Within r²SCAN + spin-orbit coupling, RaPb2(CO3)2F2 in R-3m is found to have a spin splitting of the valence band of 0.00 meV, a spin-splitting parameter α of the valence band of 0.00 eV Å, a conduction-band spin splitting of 0.00 meV and a conduction-band spin-splitting coefficient α of 0.00 eV Å. Within r²SCAN + spin-orbit coupling, orthorhombic FrF3 in P212121, #19 is found to have a spin splitting of the valence band of 24 meV, a spin-splitting parameter α of the valence band of 0.18 eV Å and a conduction-band spin splitting of 0.00 meV. Within r²SCAN + spin-orbit coupling, tetragonal Rb2TlInSe4 in I-4, #82 is found to have a spin splitting of the valence band of 5 meV, a spin-splitting parameter α of the valence band of 0.14 eV Å and a conduction-band spin splitting of 0.00 meV. Within r²SCAN + spin-orbit coupling, monoclinic C18H17NO4 in P21, #4 is found to have a spin splitting of the valence band of 0.00 meV and a conduction-band spin splitting of 0.00 meV.